Calculated properties

## HfTi2Zr3N4 (Cm)
PBEsol results
formation energy: -1.51 eV/atom

## HfN (P63/mmc), Zr_Hf, doped with 12.5% zirconium and biaxially strained by -3% in the (0001) plane
PBE results
D(E) averaged from about 0.4 eV below to about 0.4 eV above E_F: 0.282 states/eV per atom

## Rb2Pt3S4 (Fmmm)
PBEsol results
formation energy: -0.74 eV/atom

## Cu4Al (10-11) surface (R-3m), thickness t = 9.0 Å
PBEsol results
mean nearest-neighbour distance: 2.461 angstrom
z_max − z_min of the slab's atomic positions: 7.906 angstrom
shortest interatomic distance d_min: 2.441 angstrom